When TiMnPb2Si2 (C2/m) is calculated with PBEsol, the mean distance d_avg of the 10 nearest atoms from the Ti site is 2.810 angstrom.
When VNbTiSi₆ (#3) is calculated with PBE, the mean distance d_avg of the 10 nearest atoms from the Ti site is 2.663 angstrom.
When TiNbTaSi₆ (#3) is calculated with PBE, the mean distance d_avg of the 10 nearest atoms from the Ti site is 2.692 angstrom.
When PtPd2TiSi4 (Pm) is calculated with PBE, the mean distance d_avg of the 10 nearest atoms from the Ti site is 2.743 angstrom.
We ran PBE on Ti₃PdGe₂Si₂ (#6) and found that its mean distance d_avg of the 10 nearest atoms from the Ti site is 2.814 angstrom.
We ran LDA on TiWSi₄ (#12) and found that its mean distance d_avg of the 10 nearest atoms from the Ti site is 2.620 angstrom.